FrAu$_{2}$CuSe$_{2}$ (#12) by PBEsol -> calculated band gap 1.11 eV